Computed values

## NHCHCHN on the Al/Ni-terminated (110) surface of NiAl
r2SCAN+rVV10//rev-vdW-DF2 results
remark: the same calculation in rev-vdW-DF2 missed its lab check
formation energy (against NH3(g), CH4(g) and H2(g)): 2.92 eV

## HfO2 in the monoclinic P21/c phase, film constrained in plane to the (001) net of the polar phase, biaxially strained by 0%, in its own energetically favored orientation
HSE06 on r2SCAN+rVV10 geometries results
remark: not checked against measurements
calculated band gap: 5.79 eV

## monoclinic ZrO2 (P21/c), Ge on Zr's site, charge -1, spin 1/2, about C1 symmetry, nucleus: O with 1 Ge at 1.84 Å and 2 Zr at 2.07 to 2.17 Å, 1.84 Å from the atom with the most spin
HSE06 results
remark: this charge is never the stable one
principal ¹⁷O hyperfine value (smallest in size): -35.2 MHz
principal ¹⁷O hyperfine value (middle in size): -35.3 MHz
principal ¹⁷O hyperfine value (largest in size): -74.8 MHz
core-polarization part of the isotropic ¹⁷O hyperfine coupling: 10.2 MHz

## dissociation of SiH3OC(CF3)(CHC(CF3)(O))* into hfac* and SiH3* on the Ir(211) surface, hfac: hexafluoroacetylacetonate
rev-vdW-DF2 results
remark: this method missed its lab check; it probably has a faster way to split; only an estimate, as no saddle converged; a reactant or product has no intact minimum; further bonds break past the saddle
activation barrier from the adsorbed reactant: 0.26 eV
energy of the transition state relative to the gas-phase reactant: -2.40 eV

## α-quartz SiO2, N at the O position (N_O), N↑ − N↓ equivalent to 1 μB at q = 0 and 0 μB at q = -1
r2SCAN results
remark: this method missed its lab check
transition level above valence band (0/-1): 2.90 eV
transition level below conduction band (0/-1): 3.71 eV

## the reactant complex of the gas-phase protolysis MoO2F2 + CH3OH → MoO2(CH3O)F + HF, singlet
PW6B95-D3(BJ)//ωB97X-D3(BJ) results
remark: not checked against measurements
enthalpy at 298 K relative to the separated reactants: -56.3 kJ/mol

## Al0.67Sc0.33N:Y (8.33 cat%), layered hexagonal structure with the layers fixed flat, lattice-matched in plane to wurtzite (0001), biaxially strained by +2%, one SQS supercell (Al28Sc16Y4N48)
HSE06 on r2SCAN+rVV10 geometries results
remark: this method missed its lab check
calculated band gap (counting any defect levels): 2.21 eV

## reduced-density amorphous InGaZnO4 (ρ = 5.53 g cm⁻³), Ga atom (with a share of the trapped electrons; neighbours O at 1.86, 1.86 and 1.93 Å; nearest metal In at 2.65 Å; 1.8 Å from the defect) at an O vacancy (charge 0; the missing O was bonded to 2 In and 1 Ga; nearest metals Ga at 1.8 Å, In at 1.8 Å, In at 2.7 Å, Ga at 2.9 Å and Zn at 3.3 Å)
HSE06 ΔSCF on r2SCAN geometries results
remark: not checked against measurements; a learned potential made the glass
core-level Ga 2p binding-energy shift (relative to its element's mean in the defect-free film): -0.73 eV

## monoclinic P21/c HfO2 doped with 75% Zr on the cation sites, 0 GPa, Zr24Hf8O64 quasirandom supercell, single configuration
PBEsol results
remark: not checked against measurements
mean optical permittivity: 5.22

## amorphous oxide of In and Ga in the atomic ratio 3:1, In atom (bonded to 6 O and 1 H; to 6 O without the defect; 1.91 Å from the defect) at interstitial H (charge -1; as H on metal; nearest metals In at 1.8 Å, In at 1.9 Å, Ga at 2.8 Å, Ga at 3.0 Å and Ga at 3.7 Å)
r2SCAN results
remark: such values missed their lab check, which had only other elements; a learned potential made the glass; usually not the lowest form at this charge
quadrupole coupling C_Q of ¹¹⁵In: 137 MHz
field-gradient asymmetry η: 0.46

## ε-CoSi, Be at the Co position (Be_Co)
RPBE results
remark: not checked against measurements
relaxation volume: 0.6 Å³
slope of the formation energy with tensile biaxial strain in the (001) plane: -9 meV/%
slope of the formation energy with tensile strain under uniaxial stress along [100]: -3 meV/%

## cyclic CH2CH2CH2CH2CH2CH2CHCH adsorbed on the Pt(111) surface
detailed balance with unit sticking on r2SCAN+rVV10//rev-vdW-DF2 results
remark: the same calculation in rev-vdW-DF2 missed its lab check on binding energies
log10 of the desorption rate constant in s⁻¹ (200 °C): -4.3
log10 of the desorption rate constant in s⁻¹ (300 °C): -0.4
log10 of the desorption rate constant in s⁻¹ (400 °C): 2.4

## Ta(NH3)Cp(CO) adsorbed on N-terminated ε-TaN(10-11)
rev-vdW-DF2 results
shortest bond from adsorbate Ta to surface N: 2.06 Å
shortest bond from adsorbate Ta to surface Ta: 2.80 Å
shortest bond from adsorbate C to surface Ta: 2.21 Å
shortest bond from adsorbate H to surface Ta: 2.17 Å
shortest bond from adsorbate O to surface Ta: 2.06 Å
longest C-C bond length within the adsorbate: 1.54 Å

## beta-Si3N4, P at the Si position (P_Si), direction-averaged, q = +1, n_def = 1e20 cm⁻³, carrier-phonon scattering not included
PBEsol (partly with r2SCAN force constants) + T-matrix and Boltzmann transport results
remark: the same calculation in r2SCAN missed its lab check on dopants that give free carriers; this method makes the pure crystal's conductivity far too high
lattice thermal conductivity at 300 K (with only the defect's mass change): 162 W/(m K)

## Mn + Os system (two neutral atoms in free space), lowest state identified, spin-unrestricted SCF
scalar-relativistic r2SCAN results
expectation value of S² (0.7 Å apart): 3.81
expectation value of S² (0.8 Å apart): 3.80
expectation value of S² (0.9 Å apart): 3.81
expectation value of S² (1 Å apart): 3.82
expectation value of S² (1.1 Å apart): 3.76
expectation value of S² (1.2 Å apart): 3.76

## gas-phase reaction InMe3 + NH3 → InMe2(NH2) + CH4
ωB97M-V//PBE0-D3(BJ) results
remark: not checked against measurements; the barrier from the reactants' complex may be much higher
activation enthalpy at 298 K (one step, from separated reactants): 70.2 kJ/mol
Gibbs energy of activation at 298 K and 1 bar (one step, from separated reactants): 115 kJ/mol
Gibbs energy of activation at 500 K and 1 bar (one step, from separated reactants): 145 kJ/mol
Gibbs energy of activation at 700 K and 1 bar (one step, from separated reactants): 174 kJ/mol